formula & space group & system & method & remark & result \\
\hline
Nb3V3As2 & R32 & +1.6% uniaxial strain along [11-20], other dimensions held & SevenNet-l3i5 (machine-learned potential) & - & energy relative to the unstrained cell 3.669 meV/atom; uniaxial stress, positive in tension 4.763 GPa \\
ordered In$_{0.5}$Ga$_{0.375}$Al$_{0.125}$N & P3m1 & -1.5% equibiaxial strain in (11-20) & GFN1-xTB (tight binding) & - & energy relative to the unstrained cell 3.348 meV/atom; mean in-plane stress, positive in tension -2.412 GPa \\
ordered ScGa$_{0.5}$Al$_{0.5}$O$_3$ & Cm & uniaxial [100] strain of +0.75% & PBEsol & - & energy relative to the unstrained cell 0.196 meV/atom; uniaxial stress, positive in tension 0.986 GPa \\
AsGa$_3$O$_{12}$P$_2$ & C2 & (100)-plane biaxial strain: +1.6%, cell clamped out of plane & MACE-MPA-0+D3(BJ) (machine-learned potential) & - & energy relative to the unstrained cell 1.868 meV/atom; mean in-plane stress, positive in tension 1.351 GPa \\
As$_3$BiCa$_3$P$_2$Zn$_6$ & P31m & ε = +1.6% along [11-20], all other strain components zero & PET-OMAD-S+D3(BJ) (machine-learned potential) & - & energy relative to the unstrained cell 2.062 meV/atom; uniaxial stress, positive in tension 2.065 GPa \\
zinc gallium oxide (Zn$_4$Ga$_2$O$_7$) & P6$_3$/mmc & uniaxial [11-20] strain of +1.5% & MACE-MPA-0 (machine-learned potential) & - & energy relative to the unstrained cell 0.868 meV/atom; uniaxial stress, positive in tension 1.593 GPa \\
AsTe & Fm-3m & -0.5% biaxial strain in the (001) plane & SevenNet-l3i5 (machine-learned potential) & - & energy relative to the unstrained cell 0.694 meV/atom; mean in-plane stress, positive in tension -0.848 GPa \\
Ge$_3$Si$_2$Sn & I-4m2 & +3% equibiaxial strain in (001) & GFN1-xTB (tight binding) & - & energy relative to the unstrained cell 12.64 meV/atom; mean in-plane stress, positive in tension 2.678 GPa \\
tungsten molybdenum sulfide (WMo$_2$S$_6$) & Cm & uniaxial [010] strain of +1.5% & PBE+D3(BJ) & - & energy relative to the unstrained cell 2.483 meV/atom; uniaxial stress, positive in tension 3.147 GPa \\
Au-Pb compound Au$_2$Pb & Fd-3m & (110)-plane biaxial strain: +3.6%, cell clamped out of plane & SCAN & - & energy relative to the unstrained cell 32.00 meV/atom; mean in-plane stress, positive in tension 6.131 GPa \\
ordered Cd$_{0.5}$Zn$_{0.5}$Te & Pmn2$_1$ & (001)-plane biaxial strain: +2%, cell clamped out of plane & PBE+D3 & - & energy relative to the unstrained cell 8.557 meV/atom; mean in-plane stress, positive in tension 2.055 GPa \\
orthorhombic TiNiSi & Pnma & -1.5% biaxial strain in the (100) plane & PET-MAD-S 1.6 (machine-learned potential) & - & energy relative to the unstrained cell 5.922 meV/atom; mean in-plane stress, positive in tension -4.952 GPa \\
ordered PtGe$_{0.5}$Si$_{0.5}$ & Pmc2$_1$ & sheared by +3% between the [100] and [001] axes & PET-OMAD-S (machine-learned potential) & - & energy relative to the unstrained cell 2.096 meV/atom; shear stress 1.450 GPa \\
Pt-In compound Pt$_3$In$_2$ & P6$_3$/mmc & ε = -2.25% along [0001], all other strain components zero & LAK & - & energy relative to the unstrained cell 5.052 meV/atom; uniaxial stress, positive in tension -3.740 GPa \\
GdNaSSe & R3m & +1.5% equibiaxial strain in (0001) & MACE-MPA-0 (machine-learned potential) & - & energy relative to the unstrained cell 3.241 meV/atom; mean in-plane stress, positive in tension 1.358 GPa \\
barium tin oxide (BaSnO$_2$) & P4mm & (001)-plane biaxial strain: -2.25%, cell clamped out of plane & PBE+D3 & - & energy relative to the unstrained cell 11.73 meV/atom; mean in-plane stress, positive in tension -4.312 GPa \\
Pr-Mn-Co compound PrMnCo & Ima2 & -2.4% equibiaxial strain in (001) & MACE-MPA-0 (machine-learned potential) & doubtful: it relaxed to a cell whose proportions differ from the given one's by over 8% & energy relative to the unstrained cell 6.059 meV/atom; mean in-plane stress, positive in tension -2.310 GPa \\
KCu2TaSe4 & Ama2 & +1% biaxial strain in the (010) plane & r2SCAN & - & energy relative to the unstrained cell 0.681 meV/atom; mean in-plane stress, positive in tension 0.514 GPa \\
In2NAs & R3m & -3% biaxial strain in the (0001) plane & PET-OMat-S (machine-learned potential) & - & energy relative to the unstrained cell 14.32 meV/atom; mean in-plane stress, positive in tension -3.540 GPa \\
indium gallium aluminum nitride (InGaAlN$_3$) & P3m1 & (11-20)-plane biaxial strain: +1.5%, cell clamped out of plane & PET-OMat-S (machine-learned potential) & - & energy relative to the unstrained cell 6.792 meV/atom; mean in-plane stress, positive in tension 6.727 GPa \\
W2Mo2S5Se3 & P3m1 & -3% biaxial strain in the (0001) plane & GFN1-xTB (tight binding) & doubtful: it relaxed to a cell whose proportions differ from the given one's by over 8% & energy relative to the unstrained cell 21.09 meV/atom; mean in-plane stress, positive in tension -6.634 GPa \\
cobalt nickel silicide (CoNi$_4$Si$_{10}$) & Immm & uniaxial [001] strain of +2% & GFN1-xTB (tight binding) & - & energy relative to the unstrained cell -0.290 meV/atom; uniaxial stress, positive in tension -0.898 GPa \\
BGaP$_2$ & P3m1 & -1.6% equibiaxial strain in (0001) & PET-OMat-S (machine-learned potential) & - & energy relative to the unstrained cell 5.926 meV/atom; mean in-plane stress, positive in tension -3.768 GPa \\
NaPO3 & R-3c & +3% biaxial strain in the (0001) plane, other dimensions held & PBE & - & energy relative to the unstrained cell 5.239 meV/atom; mean in-plane stress, positive in tension 1.986 GPa \\